DFT results

4H-silicon carbide, Fe on the Si site (FeSi), 4H polytype, charge -2, spin 2, on the hexagonal site of Si, about Cs symmetry, nucleus: Si with 4 C at 1.82 to 1.91 Å, 3.07 Å from the atom with the most spin, mean of 2 alike, the lower in isotropic coupling's size of 2 such; PBEsol on HSE06 geometries (remark: sensitive to the k-mesh; the isotropic part lacks core polarization); ²⁹Si isotropic hyperfine coupling constant: -3.05 MHz; anisotropic ²⁹Si hyperfine constant b (A∥ = a + 2b): -0.49 MHz
diamond cubic Si (Fd-3m), Ni on Si's site, charge +1, spin 1/2, about C3v symmetry, nucleus: Si with 4 Si at 2.35 to 2.37 Å, 5.99 Å from the atom with the most spin, mean of 3 alike; DD-PBE0 on HSE06 geometries (remark: sensitive to the k-mesh; the isotropic part lacks core polarization); ²⁹Si isotropic hyperfine coupling constant: -5.10 MHz; anisotropic ²⁹Si hyperfine constant b (A∥ = a + 2b): -1.61 MHz
β-Si3N4 (P63/m), O on N's site next to P on Si's site, charge -1, spin 1/2, on the N site with 3 Si at a mean 1.73 Å, about C1 symmetry, nucleus: Si with 4 N at 1.73 to 1.76 Å, 2.99 Å from the atom with the most spin; DD-PBE0 on HSE06 geometries (remark: this charge is never the stable one; the isotropic part lacks core polarization); ²⁹Si isotropic hyperfine coupling constant: -35.2 MHz; anisotropic ²⁹Si hyperfine constant b (A∥ = a + 2b): -1.66 MHz
alpha-quartz silicon dioxide, O–As defect pair (O$_{\mathrm{i}}$–As$_{\mathrm{Si}}$), charge 0, spin 1/2, about C1 symmetry, nucleus: Si with 4 O at 1.60 to 1.61 Å, 3.57 Å from the atom with the most spin; DD-PBE0 on HSE06 geometries (remark: the isotropic part lacks core polarization); ²⁹Si isotropic hyperfine coupling constant: 2.02 MHz; anisotropic ²⁹Si hyperfine constant b (A∥ = a + 2b): -0.28 MHz